r2SCAN gives Au-197 Moessbauer spectrometry of AgAuZn5 [P4/mmm] a quadrupole splitting (Au) of -1.33 mm/s, a field gradient Vzz (Au) of -12.6 ×10²¹ V/m² and a field gradient's asymmetry (Au) of 0.00.
r2SCAN gives the 197Au Mössbauer spectrum of CaAgAu2 [Pmmn] a quadrupole splitting (Au) of 0.47 mm/s, a field gradient Vzz (Au) of 4.27 ×10²¹ V/m² and a field gradient's asymmetry (Au) of 0.54.
r2SCAN predicts that Ir-193 Moessbauer spectrometry of V12Rh3Ir [Pmmm] has a quadrupole splitting (Ir) of -0.02 mm/s, a field gradient Vzz (Ir) of -0.11 ×10²¹ V/m² and a field gradient's asymmetry (Ir) of 0.59.
r²SCAN+rVV10 gives the 197Au Mössbauer spectrum of Ag4AuTe5 [I4/m] a quadrupole splitting (Au) of 0.63 mm/s, a field gradient Vzz (Au) of 5.97 ×10²¹ V/m² and a field gradient's asymmetry (Au) of 0.00.
r²SCAN+rVV10 gives Au-197 Moessbauer spectrometry of CuAu2F8 [P-1] a quadrupole splitting (Au) of -3.14 mm/s, a field gradient Vzz (Au) of -29.6 ×10²¹ V/m² and a field gradient's asymmetry (Au) of 0.10.
r2SCAN predicts that Ir-193 Moessbauer spectrometry of Ni5Ir4Si4 [I4/m] has a quadrupole splitting (Ir) of -1.44 mm/s, a field gradient Vzz (Ir) of -8.56 ×10²¹ V/m² and a field gradient's asymmetry (Ir) of 0.77.
r2SCAN gives Ir-193 Moessbauer spectrometry of Mg2Ir2Zn3 [C2/m] a quadrupole splitting (Ir) of 3.39 mm/s, a field gradient Vzz (Ir) of 19.4 ×10²¹ V/m² and a field gradient's asymmetry (Ir) of 0.92.
r2SCAN gives Ir-193 Moessbauer spectrometry of YTaIr [Imma] a quadrupole splitting (Ir) of -1.41 mm/s, a field gradient Vzz (Ir) of -8.72 ×10²¹ V/m² and a field gradient's asymmetry (Ir) of 0.53.
r²SCAN+rVV10 gives Ir-193 Moessbauer spectrometry of Na2CdIrCl8 [P2/m] a quadrupole splitting (Ir) of -4.95 mm/s, a field gradient Vzz (Ir) of -31.6 ×10²¹ V/m² and a field gradient's asymmetry (Ir) of 0.29.
r2SCAN predicts that Au-197 Moessbauer spectrometry of BaAuGa2Sn [I4mm] has a quadrupole splitting (Au) of 0.04 mm/s.
r2SCAN predicts that the 197Au Mössbauer spectrum of Mg8Pd2Au [Immm] has a quadrupole splitting (Au) of 1.40 mm/s, a field gradient Vzz (Au) of 12.0 ×10²¹ V/m² and a field gradient's asymmetry (Au) of 0.80.
r2SCAN gives Ir-193 Moessbauer spectrometry of TaNbIrPt [Pmmm] a quadrupole splitting (Ir) of -1.11 mm/s, a field gradient Vzz (Ir) of -7.22 ×10²¹ V/m² and a field gradient's asymmetry (Ir) of 0.01.
r2SCAN gives Au-197 Moessbauer spectrometry of Y2AuGe2 [P4/mbm] a quadrupole splitting (Au) of -0.34 mm/s, a field gradient Vzz (Au) of -3.19 ×10²¹ V/m² and a field gradient's asymmetry (Au) of 0.00.
r²SCAN+rVV10 predicts that Au-197 Moessbauer spectrometry of Pr3Au3Sb4 [I-43d] has a quadrupole splitting (Au) of -0.11 mm/s, a field gradient Vzz (Au) of -1.01 ×10²¹ V/m² and a field gradient's asymmetry (Au) of 0.00.
r²SCAN+rVV10 predicts that Au-197 Moessbauer spectrometry of MnAuSe2 [Ibam] has a quadrupole splitting (Au) of -4.33 mm/s, a field gradient Vzz (Au) of -40.0 ×10²¹ V/m² and a field gradient's asymmetry (Au) of 0.37.
r2SCAN predicts that Ir-193 Moessbauer spectrometry of Zr3Co8Ir [R3m] has a quadrupole splitting (Ir) of -0.27 mm/s, a field gradient Vzz (Ir) of -1.73 ×10²¹ V/m² and a field gradient's asymmetry (Ir) of 0.00.
r2SCAN predicts that the 193Ir Mössbauer spectrum of La2IrZnC [P4/mmm] has a quadrupole splitting (Ir) of -10.77 mm/s, a field gradient Vzz (Ir) of -69.8 ×10²¹ V/m² and a field gradient's asymmetry (Ir) of 0.00.
r2SCAN predicts that Ir-193 Moessbauer spectrometry of Y3IrAl3Ge2 [P-62m] has a quadrupole splitting (Ir) of 0.13 mm/s, a field gradient Vzz (Ir) of 0.85 ×10²¹ V/m² and a field gradient's asymmetry (Ir) of 0.00.
r2SCAN predicts that the 193Ir Mössbauer spectrum of Zr2Ir3Ga [P63/mmc] has a quadrupole splitting (Ir) of -3.47 mm/s, a field gradient Vzz (Ir) of -21.9 ×10²¹ V/m² and a field gradient's asymmetry (Ir) of 0.40.
r2SCAN gives Au-197 Moessbauer spectrometry of Pd4AuBi [C2/m] a quadrupole splitting (Au) of 1.63 mm/s, a field gradient Vzz (Au) of 15.4 ×10²¹ V/m² and a field gradient's asymmetry (Au) of 0.12.
r2SCAN predicts that Ir-193 Moessbauer spectrometry of barium iridium trioxide [Cmcm] has a quadrupole splitting (Ir) of 0.84 mm/s, a field gradient Vzz (Ir) of 5.21 ×10²¹ V/m² and a field gradient's asymmetry (Ir) of 0.52.
r2SCAN gives Au-197 Moessbauer spectrometry of TiV5Au2 [P-4m2] a quadrupole splitting (Au) of 0.18 mm/s, a field gradient Vzz (Au) of 1.70 ×10²¹ V/m² and a field gradient's asymmetry (Au) of 0.05.
r2SCAN gives the 193Ir Mössbauer spectrum of La2NiIrGe4 [Amm2] a quadrupole splitting (Ir) of -0.78 mm/s, a field gradient Vzz (Ir) of -4.57 ×10²¹ V/m² and a field gradient's asymmetry (Ir) of 0.83.
r2SCAN predicts that the 193Ir Mössbauer spectrum of Y5Rh4Ir [P4/mmm] has a quadrupole splitting (Ir) of -0.16 mm/s.